We ran r2SCAN+U on orthorhombic YMoO$_{3}$ (#62) (at 300 kelvin) and found that its frequency at 50% cumulative lattice thermal conductivity for 100 nm grains is 123 cm^-1 and its frequency at 90% cumulative lattice thermal conductivity for 100 nm grains is 501 cm^-1.